crystal & symmetry & case & theory & result \\
\hline
CrFe3O6 & R3 & - & TPSS & magnetization M 0.20 μB per atom \\
Cd$_{2}$PI & R3m & -1.5% isotropic strain within the (0001) plane & DFT (LDA) & wavenumber of the lowest-lying optical phonon at the Brillouin zone centre (negative if imaginary) 30.15 cm⁻¹ \\